Simulation summary

aluminum nitride (AlN), Sr-for-Al substitution, charge +1, spin 1, about Cs symmetry, nucleus: N with 4 Al at 1.85 to 1.90 Å, 2.78 Å from the atom with the most spin, mean of 2 alike; DD-PBE0 on HSE06 geometries; isotropic ¹⁴N hyperfine coupling a 1.76 MHz; axial ¹⁴N hyperfine coupling b (A∥ = a + 2b) 1.56 MHz; net spin on the atom (in its Voronoi cell) 0.053 electrons